monoclinic ZrO2 (space group P21/c), Cl on O's site next to Sc on Zr's site, in its lowest form at each charge by DFT (r2SCAN) (remark: the supercell may bias an open shell's anisotropy; unreliable, as a carrier is only weakly bound; not checked against measurements) -> lowest principal elastic dipole moment at charge -1 and EF = Ev (positive sign: defect expands the lattice) 1.5 eV, elastic dipole tensor, middle principal component, q = -1, EF at VBM, positive if the defect expands the lattice 8.5 eV, largest principal elastic dipole component, q = -1, Fermi level referenced to and set at the VBM (positive sign for lattice dilation) 18.1 eV
HfZrO4 (space group Pc), Sr on Hf's site next to Y on Hf's site, an ordered alloy, in its lowest form at each charge by DFT (r2SCAN) (remark: the pair may not be bound; not checked against measurements) -> lowest principal elastic dipole moment at charge -3 and EF = Ev (positive sign: defect expands the lattice) 22.2 eV, elastic dipole tensor, middle principal component, q = -3, EF at VBM, positive if the defect expands the lattice 37.2 eV, largest principal elastic dipole component, q = -3, Fermi level referenced to and set at the VBM (positive sign for lattice dilation) 39.3 eV
4H-SiC (space group P6_3mc), Ga–P defect pair (GaSi–PSi), energetically preferred configuration in each charge state by hybrid DFT (HSE06) (remark: not checked against measurements) -> minimum principal component of the elastic dipole tensor for q = 0 (positive = expansive) 1.8 eV, middle principal value of the elastic dipole tensor Pij at q = 0 (positive = expands the crystal) 2.4 eV, largest eigenvalue of the defect force-dipole tensor at charge 0 (positive when the defect expands the lattice) 2.7 eV
rock-salt ZrN (space group Fm-3m), Rh-for-Zr substitution (RhZr) by DFT (PBEsol) (remark: not checked against measurements) -> lowest eigenvalue of the elastic dipole tensor (positive for lattice expansion) 1.5 eV, second-largest principal component of the elastic dipole tensor (positive if the defect expands the lattice) 1.5 eV, largest eigenvalue of the defect force-dipole tensor (positive when the defect expands the lattice) 7.5 eV
zinc-blende ZnS (space group F-43m), Au on Zn's site, in its lowest form at each charge by DFT (r2SCAN) (remark: the spin is unsure; not checked against measurements) -> lowest principal elastic dipole moment at charge +1 and EF = Ev (positive sign: defect expands the lattice) 1.4 eV, elastic dipole tensor, middle principal component, q = +1, EF at VBM, positive if the defect expands the lattice 2.0 eV, largest principal elastic dipole component, q = +1, Fermi level referenced to and set at the VBM (positive sign for lattice dilation) 7.0 eV
rhombohedral perovskite LaAlO3, Hf–Sr defect pair (HfAl–SrLa), energetically preferred configuration in each charge state by HSEsol (remark: rough, as the host's stress is far from linear; the supercell may bias an open shell's anisotropy; not checked against measurements) -> lowest principal elastic dipole moment at charge +2 and EF = Ev (positive sign: defect expands the lattice) 16.9 eV, elastic dipole tensor, middle principal component, q = +2, EF at VBM, positive if the defect expands the lattice 21.7 eV, largest principal elastic dipole component, q = +2, Fermi level referenced to and set at the VBM (positive sign for lattice dilation) 28.9 eV
zinc-blende GaSb, Ga–vacancy defect pair (GaSb–VSb), energetically preferred configuration in each charge state by DD-r2SCAN (remark: not checked against measurements) -> minimum principal component of the elastic dipole tensor for q = 0 (positive = expansive) -16.9 eV, middle principal value of the elastic dipole tensor Pij at q = 0 (positive = expands the crystal) -5.5 eV, largest eigenvalue of the defect force-dipole tensor at charge 0 (positive when the defect expands the lattice) -1.9 eV
zinc-blende ZnSe (space group F-43m), vacancy–H defect pair (V_{Se}–H_{i}), energetically preferred configuration in each charge state by DD-r2SCAN (remark: not checked against measurements) -> lowest principal elastic dipole moment at charge -1 and EF = Ev (positive sign: defect expands the lattice) -10.0 eV, elastic dipole tensor, middle principal component, q = -1, EF at VBM, positive if the defect expands the lattice -9.6 eV, largest principal elastic dipole component, q = -1, Fermi level referenced to and set at the VBM (positive sign for lattice dilation) -2.5 eV
Cu2O (space group Pn-3m), interstitial Ge, in the lowest form on its migration path by hybrid DFT (HSE06) (remark: a rival form or path lies close; not checked against measurements) -> lowest principal elastic dipole moment at charge +2 and EF = Ev (positive sign: defect expands the lattice) 12.2 eV, elastic dipole tensor, middle principal component, q = +2, EF at VBM, positive if the defect expands the lattice 12.8 eV, largest principal elastic dipole component, q = +2, Fermi level referenced to and set at the VBM (positive sign for lattice dilation) 16.5 eV
wurtzite ZnO (space group P63mc), Ag on Zn's site next to S on O's site, in its lowest form at each charge by DD-r2SCAN (remark: not checked against measurements) -> lowest principal elastic dipole moment at charge -1 and EF = Ev (positive sign: defect expands the lattice) 15.3 eV, elastic dipole tensor, middle principal component, q = -1, EF at VBM, positive if the defect expands the lattice 16.8 eV, largest principal elastic dipole component, q = -1, Fermi level referenced to and set at the VBM (positive sign for lattice dilation) 17.4 eV
rutile SnO2 (space group P42/mnm), Rh on Sn's site, in its lowest form at each charge by hybrid DFT (HSE06) (remark: the supercell may bias an open shell's anisotropy; not checked against measurements) -> minimum principal component of the elastic dipole tensor for q = 0 (positive = expansive) -7.7 eV, middle principal value of the elastic dipole tensor Pij at q = 0 (positive = expands the crystal) -6.0 eV, largest eigenvalue of the defect force-dipole tensor at charge 0 (positive when the defect expands the lattice) -5.7 eV
α-Al2O3 (space group R-3c), Ge on Al's site next to La on Al's site, in its lowest form at each charge by DFT (r2SCAN) (remark: not checked against measurements) -> lowest principal elastic dipole moment at charge -1 and EF = Ev (positive sign: defect expands the lattice) 22.9 eV, elastic dipole tensor, middle principal component, q = -1, EF at VBM, positive if the defect expands the lattice 57.2 eV, largest principal elastic dipole component, q = -1, Fermi level referenced to and set at the VBM (positive sign for lattice dilation) 61.8 eV